DFT results

According to r²SCAN+rVV10, 40.7La2O3-28.8Al2O3-30.5SiO2 glass (mol%) (remark: a learned potential made the glass) has a mass density of 4.700 g/cm3, a tensile modulus of 81.5 GPa, an avg. CN of cations of 5.51, an average distance between bonded atoms of 2.206 Å and a ΔE_form of -3.46 eV/atom.